Computed values

Li(100)/ZrRu(100) interface, fit 3; r2SCAN+rVV10; work of separation W_sep 2.47 J/m^2; d_min (film–substrate) 2.63 Å; contact potential difference -1.03 eV
Ti₃Al(101̄0)/BeO(112̄0); r2SCAN+rVV10 with HSE06 band edges (remark: this method failed a lab check: a barrier's change between two metals on one substrate); electron Schottky barrier 4.40 eV; hole Schottky barrier 5.20 eV
Rh(111)/BAsO₄(100), fit 2; r2SCAN+rVV10 with HSE06 band edges (remark: this method failed a lab check: a barrier's change between two metals on one substrate); electron Schottky barrier 0.682 eV; hole Schottky barrier 6.06 eV
Fm-3m TiN(100) on P21/c NdCuS2(110); r2SCAN+rVV10; d_min (film–substrate) 2.47 Å; interface dipole Δ -0.283 eV
cubic NbN(100)/Cu₂MgSiSe₄(010); r2SCAN+rVV10 with HSE06 band edges (remark: this method failed a lab check: a barrier's change between two metals on one substrate); electron Schottky barrier 0.410 eV; hole Schottky barrier 1.71 eV
Fm-3m HgF2(111) on F-43m GaAs(111)A, fit 3; r2SCAN+rVV10 with HSE06 band edges; valence band step from GaAs to HgF₂ -1.97 eV; conduction band step from GaAs to HgF₂ -0.786 eV
SrNb₄O₆(001)/CuCrO₂(11̄02); r2SCAN+rVV10 with HSE06 band edges (remark: this method failed a lab check: a barrier's change between two metals on one substrate); electron Schottky barrier 1.45 eV; hole Schottky barrier 1.81 eV
P-4m2 Si3Ge(112) [diamond structure (110)] on F-43m TmNiSb(110); r2SCAN+rVV10; work of separation W_sep 2.17 J/m^2; d_min (film–substrate) 2.27 Å; interface dipole Δ 1.29 eV
V₃B₂(100)/LaTaO₄(100) interface, fit 2; r2SCAN+rVV10 (remark: this method failed a lab check: work of separation); work of separation W_sep 2.28 J/m^2
Sc₇Si₂Te₂ (space group Imm2); DFT (r2SCAN); shear modulus μ 43 GPa; Young's modulus of elasticity 109 GPa
Mo0.75W0.25Te2 on PtSeS; r2SCAN+rVV10; interlayer binding energy per unit area 16.1 meV/Å^2; interlayer separation 3.56 Å; interface dipole Δ -0.218 eV
intermetallic MnAl₃ (space group I4/mmm), no spin; DFT (r2SCAN); D_calc 4.16 g/cm3; cohesive energy 3.52 eV atom⁻¹; DOS(E_F) 1.255 per eV per atom; vs measured: MnAl3 (phase not stated): density = 3.896 g/cm³ (X-ray)
Ta(100)/tetragonal ZrO₂(001); r2SCAN+rVV10 with HSE06 band edges (remark: this method failed a lab check: a barrier's change between two metals on one substrate); electron Schottky barrier 1.27 eV; hole Schottky barrier 4.42 eV
PrScO₃(100)/Ge(110) heterointerface; r2SCAN+rVV10 with HSE06 band edges (remark: 4f levels left out); valence band step from Ge to PrScO₃ -3.86 eV; conduction band step from Ge to PrScO₃ 1.54 eV
P41212 TeO2(100) on P63mc MgTe(10-10); r2SCAN+rVV10; work of separation W_sep 1.02 J/m^2; d_min (film–substrate) 2.03 Å; interface dipole Δ -1.50 eV
F-43m CdTe(111)B on P3121 GaPO4(0001); r2SCAN+rVV10; d_min (film–substrate) 2.19 Å
Ir(111)/MnIr(101) interface; r2SCAN+rVV10; work of separation W_sep 5.44 J/m^2; d_min (film–substrate) 2.68 Å; contact potential difference 0.660 eV
Fm-3m Ag(111) on P63/mmc Na3P(0001); r2SCAN+rVV10 with HSE06 band edges (remark: this method failed a lab check: a barrier's change between two metals on one substrate); electron Schottky barrier -0.0272 eV; hole Schottky barrier 1.18 eV
P63/mmc Ru(0001) on R-3m RbNdS2(10-14); r2SCAN+rVV10 with HSE06 band edges (remark: this method failed a lab check: a barrier's change between two metals on one substrate; 4f levels left out); electron Schottky barrier 0.327 eV; hole Schottky barrier 2.75 eV
R-3m NaScO2(10-14) on R3m InGaZnO4(11-20); r2SCAN+rVV10 with HSE06 band edges; valence band step from InGaZnO₄ to NaScO₂ -0.290 eV; conduction band step from InGaZnO₄ to NaScO₂ 2.51 eV
Y₂GeO₅(101̄)/SnO₂(110) interface; r2SCAN+rVV10; work of separation W_sep 1.42 J/m^2; d_min (film–substrate) 2.06 Å; interface dipole Δ -1.28 eV
zirconium nickel silicide Zr₂Ni₂Si₃ (space group Cmcm); DFT (r2SCAN); magnetic moment per atom 0.00 μB per atom
F-43m TaRuSb(100) on I4/mmm Ba2ZrO4(001), fit 2; r2SCAN+rVV10 with HSE06 band edges; valence band step from Ba₂ZrO₄ to TaRuSb 2.15 eV; conduction band step from Ba₂ZrO₄ to TaRuSb -1.21 eV
Pt(111)/TaO₂(100) interface; r2SCAN+rVV10; work of separation W_sep 2.41 J/m^2; d_min (film–substrate) 2.67 Å; contact potential difference 1.42 eV
BaAg₂(112)/SiC(110) [F4̄3m] interface; r2SCAN+rVV10 (remark: this method failed a lab check: work of separation); work of separation W_sep 1.72 J/m^2
PbF₂(110)/Sr₃GeO(100) heterointerface; r2SCAN+rVV10 with HSE06 band edges; valence band step from Sr₃GeO to PbF₂ -4.52 eV; conduction band step from Sr₃GeO to PbF₂ 0.251 eV
Ag(110)/Bi₂O₂Te(103) interface; r2SCAN+rVV10; d_min (film–substrate) 2.40 Å; interface dipole Δ 0.112 eV
CoAl(110)/Mg₂GeO₄(110); r2SCAN+rVV10 with HSE06 band edges (remark: this method failed a lab check: a barrier's change between two metals on one substrate); electron Schottky barrier 1.43 eV; hole Schottky barrier 3.82 eV
P-4m2 Si3Ge(110) [diamond structure (100)] on Pnma La2TiO5(100), fit 3; r2SCAN+rVV10 with HSE06 band edges; valence band step from La₂TiO₅ to Si₃Ge 3.90 eV; conduction band step from La₂TiO₅ to Si₃Ge -0.369 eV
Pm-3m CsAu(110) on P21/m HfS3(001); r2SCAN+rVV10 with HSE06 band edges; valence band step from HfS₃ to CsAu 2.36 eV; conduction band step from HfS₃ to CsAu 1.49 eV
Ag(111)/Sr₄P₂O(001) interface; r2SCAN+rVV10 (remark: this method failed a lab check: work of separation); work of separation W_sep 1.10 J/m^2
Ni₂Si(001)/YOF(011̄2) interface, fit 3; r2SCAN+rVV10 (remark: this method failed a lab check: work of separation); work of separation W_sep 1.19 J/m^2